Crystal, Symmetry, Case, Method, Result
tetragonal CaSrSn₂O₆, P4/mmm, at 12 GPa, PBE, calculated band gap 2.45 eV
monoclinic SnSSe, Cm, Cm order with 50% unlike pairs, PBE+D3(BJ), lattice constant a 24.50 Å; lattice constant b 3.759 Å; lattice constant c 6.495 Å; density 5.287 g/cm³; mean distance to the nearest neighbour 2.636 Å; β of the conventional cell 105.2 °
monoclinic Co₂Ni₂ZnSn₁₁, P2/m, -, PBE, formation energy 0.07 eV per atom
Te2P2O9, Cc, +1.5% uniaxial strain along [100], PBEsol, longest distance from O to its first shell of neighbours 1.923 Å; mean transverse strain -0.396 %
monoclinic CoAuAs₂S₂, P2₁, -3% biaxial strain in the (010) plane, PBE, volume 16.7 Å³ per atom
cubic Hg₃Sb₂, Pn3̄m, -, PET-OMAD-S (machine-learned potential), formation energy 0.22 eV per atom
orthorhombic W₅Mo₂, Fmmm, +2.4% uniaxial strain along [010], MACE-MPA-0 (machine-learned potential), volume 16.1 Å³ per atom
BiInSe₃, -, "ultrathin sheet, +3% biaxial strain in its plane", PBEsol, mean distance to the nearest neighbour 2.808 Å; height between the outermost atoms 6.426 Å; shortest distance from Se to its first shell of neighbours 2.694 Å; longest distance from Se to its first shell of neighbours 3.061 Å